Computed values

Calculations on SiP4SeCl2 in P21/c, no. 14 with an independent-particle absorption spectrum (r2SCAN, shifted to HSE06's gap) yield a calculated energy of the absorption threshold above the fundamental gap of 0.00 eV, a birefringence at a wavelength of 589 nm of 0.434 and a refractive index at 589 nm of 2.34. Calculations on ordered Sn0.5Ge0.5Te in Cm, no. 8 with r2SCAN meta-GGA yield a bulk modulus B_0 of 30 GPa. Calculations on the (110) surface of SrAl3 in Cmcm with r2SCAN meta-GGA yield a surface energy per unit area of 0.8 J/m². With r2SCAN meta-GGA, we obtain for RbTlZn3O4 in C2 a crystallographic density D_x of 6.50 g/cc and a formation energy ΔE_cp relative to the most competing phases of 52 meV atom⁻¹. With r2SCAN+D4, we obtain for MoSi2 in P63/mmc an E_f of -0.2 eV atom⁻¹. Experiment gives MoSi2 (tetragonal, I4/mmm) a formation enthalpy of -131.9 kJ/mol, or -0.4557 eV/atom. Calculations on Li2Ba6AgRe3N12 in P21/m, no. 11 with r2SCAN meta-GGA yield an average volume per atom of 17 Å3/atom. With r2SCAN meta-GGA, we obtain for Li2Ba3Fe4As6 in Fmmm, no. 69 a net magnetic moment μ of 0.0 μB/atom. Calculations on SiOS in P212121 with r2SCAN+D4 yield a modulus of elasticity in shear of 29 GPa and a tensile modulus of 69 GPa. With HSE06+D3, we obtain for (S12)(CO2) in R-3m, no. 166 a calculated direct band gap of 3.58 eV. Calculations on ordered Sc0.5Ga0.5N in Pmc21, no. 26 with r2SCAN meta-GGA yield a static dielectric constant of 12. Calculations on Bi2Ir2O7 in Fd-3m with r2SCAN meta-GGA yield a formation energy ΔE_cp relative to the most competing phases of -9 meV atom⁻¹ and a N(E_F) of 0.37 per eV per atom. Calculations on a (111)-oriented surface of Au3Sn2Si3P6 in I-43m, no. 217 with r2SCAN meta-GGA (remark: may be polar) yield a surface energy per unit area of 0.8 J/m². With r2SCANh, we obtain for rock-salt ScN in Fm-3m, no. 225 an E_f of -2.2 eV atom⁻¹. Experiment gives it a formation enthalpy of -313.8 kJ/mol, or -1.626 eV/atom (298.15 K). With r2SCAN meta-GGA, we obtain for Co2TaGa in Fm-3m an E_f of -0.4 eV atom⁻¹. Calculations on a (100)-oriented surface of ZnSb2 in P21/c, no. 14 with r2SCAN meta-GGA yield an ionisation energy of 4.5 eV. Calculations on Li2Zr2N3 in R-3m, no. 166 with r2SCAN meta-GGA yield an average volume per atom of 11 Å3/atom.